Calculated properties

non-crystalline In-Zn oxide of metal composition In:Zn = 5:1, In atom (bonded to 6 O; 2.44 Å from the defect) at interstitial H (charge +1; as a hydroxyl; nearest metals Zn at 2.3 Å, In at 2.4 Å, In at 2.4 Å, In at 2.6 Å and In at 3.7 Å) by r2SCAN (remark: such values missed their lab check, which had only other elements; a learned potential made the glass) -> ¹¹⁵In nuclear quadrupole coupling constant (C_Q) 220 MHz, quadrupolar asymmetry 0.17